Simulation summary

## CrTa2O5N (Cm)
r2SCAN+U results
energy offset ΔE to the next same-spin valence band: 0.03 eV

## Mn2GeSe4 (I-4)
r2SCAN+rVV10 results
electron effective mass in the ab plane: 0.74 mₑ
conduction-band effective mass along c: 1.5 mₑ

## Ni9Al2Sn (P4/mmm)
r2SCAN results
Ni–Al nearest-neighbor distance: 2.48 Å
shortest Ni–Ni distance: 2.48 Å
Ni–Sn nearest-neighbor distance: 2.54 Å

## Ca3Y (P-6m2)
r2SCAN results
plasma frequency: 1.57 eV
r.m.s. Fermi speed: 2.72 ×10⁵ m/s
ρ0λ product: 58.2 ×10⁻¹⁶ Ω m²
minimum plasma energy ħω_p: 1.05 eV
ħω_p (max): 1.77 eV
ρλ product along the best axis: 46.0 ×10⁻¹⁶ Ω m²

## Ca3V10O25 (P1)
HSE06 results
calculated direct band gap: 1.72 eV

## ordered Ti3In0.5Ga0.5 (P-6m2)
r2SCAN results
total magnetic moment per atom: 0.00 μB/atom

## TiCu2Si2 (I4/mmm)
r2SCAN results
imaginary dielectric function ε2 (interband only) at 3 eV: 15
imaginary dielectric function ε2 (interband only) at 5 eV: 10

## Rb2CeNpN4 (P2/m)
r2SCAN results
⟨V_Bader⟩(Rb): 24.5 Å^3
⟨V_Bader⟩(Ce): 17.5 Å^3
⟨V_Bader⟩(Np): 16.0 Å^3
⟨V_Bader⟩(N): 16.0 Å^3